{"compound": "Mo3Se4", "space_group": "R-3", "method": "r²SCAN+rVV10", "elongation of the Wulff shape": 1, "Wulff shape flatness": 1.03, "weighted surface energy γ̄ (Wulff shape) [J m-2]": 0.522, "formation energy of a 5 nm nanoparticle [eV atom⁻¹]": -0.497, "equilibrium morphology sphericity": 0.88}
{"compound": "Ag-Au compound Ag6Au7", "space_group": "R-3m, rhombohedral", "method": "r²SCAN+rVV10", "crystal density [g cm⁻³]": 14.19, "formation energy ΔE_cp relative to the most competing phases [meV atom⁻¹]": 103, "atomization energy per atom [eV atom⁻¹]": 3.49, "density of states at the Fermi level [per eV per atom]": 0.25}
{"compound": "Zr-Be-In compound Zr2Be2In", "space_group": "P4/mbm, tetragonal", "method": "r²SCAN", "bulk modulus K [GPa]": 115}
{"compound": "Pr7ScNb8O32 (praseodymium scandium niobium oxide)", "space_group": "C2, monoclinic", "method": "HSE06", "crystal density [g cm⁻³]": 5.96, "formation energy ΔE_cp relative to the most competing phases [meV atom⁻¹]": 20}
{"compound": "Mo32OS63", "space_group": "P3m1, trigonal", "method": "r²SCAN+rVV10", "enthalpy of formation [eV atom⁻¹]": -1.00}
{"compound": "Y-Au-Zn compound YAu4Zn6", "space_group": "P-6m2, hexagonal", "method": "r²SCAN", "mean atomic volume [A^3/atom]": 17.5}
{"compound": "Re-Ru compound ReRu3", "space_group": "P6_3/mmc, hexagonal", "system": "(0001) surface", "method": "r²SCAN", "adsorption energy of H2O calculated with the r²SCAN functional [eV]": -0.61, "adsorption energy of NH3 calculated with the r²SCAN functional [eV]": -1.11, "E_ads(H2O) − E_ads(NH3) (r2SCAN) [eV]": 0.499}
{"compound": "AgIn3As2Se2", "space_group": "P-4m2", "system": "(001) surface", "method": "r²SCAN", "E_vac − E_VBM [eV]": 5.82}